bare W(110), surface W atom (bonded to 10 W, and to 2 C and Hf of the adsorbate; 0.3 Å above the adsorbate-free surface's top heavy atom) beside intact adsorbed HfCp(NMe2)3, coverage 0.88 per nm²
functional: PBEsol ΔSCF on r2SCAN+rVV10 geometries
remark: its lab check passed, but had no case like this; partly dissociated, with a bond stretched by over 18%
W 4f7/2 binding energy (referenced to the Fermi level, calibrated to one measured line): 31.57 eV
W 4f7/2 CLS relative to the substrate component: 0.18 eV